{"compound": "tetragonal potassium niobate", "system": "-2% biaxial strain in the (110) plane", "method": "DFT-PBEsol", "remark": "doubtful", "orientationally averaged effective hole mass (harmonic average) [m0]": 1.430}
{"compound": "BaCaMg4P4", "space_group": "Cmme", "method": "DFT (r2SCAN)", "remark": "doubtful", "orientationally averaged effective hole mass (harmonic average) [m0]": 0.513}